Simulation summary

When CV2 (P-3m1) (+1% uniaxial strain along [0001]) is calculated with PET-OMat-S (machine-learned potential), the lowest zone-center optical phonon frequency (negative if imaginary) is 224.2 cm^-1.

When Al$_4$Au$_4$LaSc$_2$Y (C2/m) is calculated with DFT-r2SCAN, the lowest zone-center optical phonon frequency (negative if imaginary) is 61.82 cm^-1.

When KRbS (F$\bar{4}$3m) is calculated with DFT (LDA), the V/N is 33.4 Å³ per atom.

When CaHf$_2$O$_6$Sr (Imm2) is calculated with DFT-PBEsol, the average high-frequency dielectric constant is 4.469 and the directionally averaged long-wavelength refractive index is 2.114.

We ran DFT-PBEsol on GaInS$_3$TeZn (P1) and found that its E$_{form}$ is -0.59 eV atom⁻¹.

When BeCd$_4$S$_2$Te$_3$ (R3m) is calculated with DFT-r2SCAN, the computed minimum vertical band gap is 0.569 eV.

When Ge2C (I-4m2) is calculated with HISS, the V/N is 14.7 Å³ per atom.

We ran PET-OMat-S (machine-learned potential) on Ag$_3$Ca$_8$Zn (P422) and found that its E$_{form}$ is -0.23 eV atom⁻¹.

We ran r²SCAN+D3(BJ) on AgAl$_2$CuS$_4$ (I$\bar{4}$2m) and found that its E$_{form}$ is -0.95 eV atom⁻¹.

When CGeSi$_2$ (Fmm2) is calculated with DFT-PBEsol, the V/N is 16.3 Å³ per atom.

When Hg$_4$STe$_3$ (P3m1) is calculated with MACE-MPA-0 (machine-learned potential) (remark: without LO-TO splitting), the highest optical phonon frequency at Γ is 224 cm^-1.

We ran DFT (LDA) on C$_3$GeSi$_3$Sn$_5$ (Cm) (biaxial ε$_∥$ = +1%, (010) plane) and found that its DOS within ~0.4 eV of E$_F$ is 0.103 states/eV per atom, its elastic strain energy is 2.584 meV/atom and its average of the two in-plane principal stresses (tension taken as positive) is 2.059 GPa.

When RaSr2Se3 (P-3m1) (+2% biaxial strain in the (11-20) plane) is calculated with DFT-PBEsol, the lowest zone-center optical phonon frequency (negative if imaginary) is 53.24 cm^-1, the average high-frequency dielectric constant is 5.385 and the directionally averaged long-wavelength refractive index is 2.321.

We ran DFT (LDA) on Ir$_3$Pd (R$\bar{3}$m) and found that its computed bandgap is 0.00 eV.

When InMn$_2$Rh (F$\bar{4}$3m) is calculated with DFT-PBEsol (remark: not the ground state), the V/N is 15.0 Å³ per atom.

When In$_2$MgRh$_3$ (P$\bar{3}$m1) is calculated with DFT (LDA), the DOS within ~0.2 eV of E$_F$ is 0.253 states/eV per atom.

We ran r²SCAN+D4 on Mg$_5$S$_2$Se$_2$Te$_2$Zn (P1) and found that its hole effective mass (harmonic mean over directions) is 0.683 m_0 and its excess enthalpy over a mechanical mixture of Cm Zn$_3$SSeTe and Cm Mg$_3$SSeTe is 16.41 meV/atom.

When KPt2P2 (I4/mmm) is calculated with r²SCAN+SOC, the E$_{form}$ is -0.52 eV atom⁻¹.

We ran r²SCAN+D3(BJ) on strontium dioxide (SrO$_2$) (Cmcm) (+0.75% [001] uniaxial strain) and found that its lowest zone-center optical phonon frequency (negative if imaginary) is 83.74 cm^-1, its average high-frequency dielectric constant is 2.682 and its directionally averaged long-wavelength refractive index is 1.638.

When Br$_2$Cl$_2$In$_3$O$_4$Sc (Fmm2) is calculated with r²SCAN+D3(BJ), the mass per unit volume is 4.691 g cm⁻³, the mean NN distance is 2.264 angstrom, the a-axis lattice constant is 7.146 angstrom, the lattice constant b is 8.057 angstrom, the unit cell dimension c is 16.82 angstrom and the mean Sc–neighbor distance (4 nearest neighbors) is 2.104 angstrom.

When Al$_3$Ni$_2$ (I4/mmm) is calculated with DFT-PBEsol, the computed bandgap is 0.00 eV.

When InGeSb (P213) (on the lattice of AuGeSb) is calculated with DFT-PBEsol (remark: without LO-TO splitting), the highest optical phonon frequency at Γ is 228 cm^-1.

When BrCl$_3$CsMgRb (I4mm) (biaxial ε$_∥$ = +2%, (001) plane) is calculated with DFT-PBEsol, the lowest zone-center optical phonon frequency (negative if imaginary) is 45.49 cm^-1.

We ran TM on AgCo$_4$Nb (F$\bar{4}$3m) and found that its DOS within ~0.2 eV of E$_F$ is 1.193 states/eV per atom, its spin polarization ratio near the Fermi energy is -53.58 % and its largest local magnetic moment (spin contribution) is 1.194 Bohr magnetons.